DFT results

Calculations on the (110) surface of HfNb2Mo (P4/mmm) (9.1 Å film) with DFT-r2SCAN yield a N(E) within ~0.2 eV of EF of 0.891 states/eV per atom.
With TM, we obtain for a slab model of the (0001) surface of Ag3Ga2 (thickness: approx. 11 Å) a N(E) within ~0.2 eV of EF of 0.276 states/eV per atom.
Calculations on Zr2TaRh (P4/mmm) with DFT-PBEsol yield a N(E) within ~0.2 eV of EF of 0.887 states/eV per atom and a mean magnitude of the group velocity on the Fermi surface of 3.738 10⁵ m/s.
Calculations on a (110)-oriented surface of Cu4Si (I4/m) (d_slab = 7.9 Å) with DFT (LDA) yield a N(E) within ~0.2 eV of EF of 0.310 states/eV per atom.
With DFT-HSE06, we obtain for a (10-10)-oriented surface of Hf3PtCu2Zn3 (P-62m) (d_slab = 11.8 Å) a N(E) within ~0.2 eV of EF of 0.642 states/eV per atom.
Calculations on a (110)-oriented surface of Rh3Cu4 (I4/mmm) (d_slab = 3.8 Å) with DFT-PBEsol yield a N(E) within ~0.2 eV of EF of 1.778 states/eV per atom.
With HISS, we obtain for Ti3CoPd2 (P4/mmm) a N(E) within ~0.2 eV of EF of 0.347 states/eV per atom, a degree of spin polarisation around EF of 52.94 % and a largest single-site spin moment (m_max) of 1.610 μB.
Calculations on the (10-10) surface of Rh2In2Sn (P-3m1) (11.5 Å film) with r2SCAN+SOC yield a N(E) within ~0.2 eV of EF of 0.544 states/eV per atom.
Calculations on a slab model of the (100) surface of MoAlSb (approximately 9 Å thick, with In on the outermost Al sites) with DFT-PBEsol yield a N(E) within ~0.2 eV of EF of 0.716 states/eV per atom.
Calculations on the (10-10) surface of Ag3Sn (P63/mmc) (10.3 Å film) with r2SCAN+rVV10 (remark: doubtful) yield a N(E) within ~0.2 eV of EF of 0.393 states/eV per atom.
With HISS, we obtain for a (100)-oriented surface of Sr2Pd (I4/mcm) (d_slab = 3.7 Å) a N(E) within ~0.2 eV of EF of 0.626 states/eV per atom.
Calculations on CaY2O2 (I4/mmm) with DFT (LDA) yield a N(E) within ~0.2 eV of EF of 0.651 states/eV per atom.
With r2SCAN+rVV10, we obtain for a (101)-oriented surface of Ti2Ni2Ga (P4/mbm) (d_slab = 9.6 Å) a N(E) within ~0.2 eV of EF of 0.696 states/eV per atom.
With GAM, we obtain for ordered TiTa0.5Nb0.5C2 (P4mm) a N(E) within ~0.2 eV of EF of 0.268 states/eV per atom.
With r2SCAN+D3(BJ), we obtain for the (010) surface of Y6Bi5Te (C2/m) (19.8 Å film) a N(E) within ~0.2 eV of EF of 0.307 states/eV per atom.
Calculations on a (11-20)-oriented surface of Nb2CN (P3m1) (d_slab = 6.2 Å) with HISS yield a N(E) within ~0.2 eV of EF of 0.344 states/eV per atom.